Computed values

Calculations on In on As's site near the interface of HfO2 on In-terminated InAs(001) (8.2 Å into the InAs from interface 1, the upper cation-terminated (001) face of InAs against HfO2, at a site bonded to 4 In) with HSE06 hybrid DFT (remark: one site in one model; not converged with the cell's size; this method missed its lab check) yield an E(+2/+1) − EV, with EV of InAs of 0.00 eV, a thermodynamic transition level (+2/+1), energy below the conduction band edge of InAs of 0.24 eV, a +2/+1 trap level above the valence band edge of amorphous HfO2 of 2.56 eV and a (+2/+1) charge transition level below the CBM of amorphous HfO2 of 2.99 eV.
With TASK, we obtain for H interstitial near the interface between Al2O3 and In-terminated InAs(001) (1.0 Å into the InAs from interface 2, the lower cation-terminated (001) face of InAs against Al2O3, bonded to 1 O at charge +1, bonded to 1 In at charge -1) (remark: one site in one model; one charge is only metastable; not converged with the cell's size; its depth differs with its charge; the same calculation in HSE06 missed its lab check) an E(+1/-1) − EV, with EV of InAs of 1.21 eV.